Simulation summary

- GdLuGaAlO6 [P-1]: HSE06 (remark: the magnetic order is undecided) maximum local magnetic moment 6.87 Bohr magnetons, saturation magnetization 0.00 T, ferromagnetic stabilization energy relative to the lowest competing magnetic order -1 meV per magnetic atom